First-principles data

- Mn3Co8Si5 (space group Pm-3m, #221), substitutional nickel on the manganese site, 1 in 6: DFT (r2SCAN) lattice parameter a 5.567 Å, average of the 8 shortest interatomic distances from the doping site 2.395 Å, per-atom volume change ΔV/V_0 -0.195 %
- NaLiCO3 (space group P-62m), N substituting for O (5-fold site), 1 in 18: r²SCAN+D4 substitutional energy 4.4 eV
- ordered LaPd2As1.5P0.5 (space group P-4m2, #115), neutral palladium vacancy (site 3 of 3), 40-atom cell: hybrid DFT (HSE06) density of states within about 0.4 eV of the Fermi energy 0.324 states/eV per atom
- BaCaRuAlO6 (space group F-43m, #216): DFT (r2SCAN) (remark: not the ground state) ΔE_f -2.5 eV atom⁻¹
- SrYSe2F (100) (space group P4/nmm, #129), 4.1 Å film: DFT (r2SCAN) calculated minimum vertical band gap 2.460 eV
- Ti4N (space group Pm-3m, #221): hybrid DFT (HSE06) density of states within about 0.4 eV of the Fermi energy 0.726 states/eV per atom
- KLiPdCl6 (space group P312, #149), neutral argon interstitial, 27-atom cell: hybrid DFT (HSE06) calculated largest gap near E_F 2.633 eV, calculated ε(lowest unoccupied) − ε(highest occupied) 2.633 eV
- B4P2AsSb (space group R3m, #160), neutral arsenic vacancy, 72-atom cell, from the pure elements: MACE-MPA-0 (machine-learned potential) energy of formation 3.5 eV
- thortveitite-type calcium pyroarsenate (110), 16.6 Å film: hybrid DFT (HSE06) (remark: doubtful: the cells may differ in a second way, such as a distortion that only some of them made, so their differences needn't come from the stated change) calculated E_gap 5.7 eV
- CsYCdBr6 (space group P312, #149), neutral bromine interstitial, 27-atom cell: DSH calculated ε(lowest unoccupied) − ε(highest occupied) 3.877 eV, total magnetization of the cell 1 μB, highest spin moment of any atom 0.407 μB
- rock-salt GaTe (space group Fm-3m), Br substituting for Te, 1 in 27: DFT-PBEsol substitutional energy -0.4 eV
- URuB4 (space group Cmmm, #65): DFT (r2SCAN) density of states within about 0.4 eV of the Fermi energy 0.830 states/eV per atom
- Co2Al3 (10-11) (space group R-3m, #166), 7.1 Å film: DFT (r2SCAN) magnetization M 0.5 μB per atom
- BaPtBi (space group P-6m2, #187), substitutional cesium on the barium site, 1 in 8: SOGGA substitutional energy 2.1 eV
- VPdAu (110) (space group I4mm, #107), 13.6 Å film: DFT (r2SCAN) calculated E_gap 0.0 eV
- Cs4HF2Br (space group Pmmm, #47): PET-MAD-S 1.6 (machine-learned potential) max. Γ phonon freq. (computed cell) 648.7 cm-1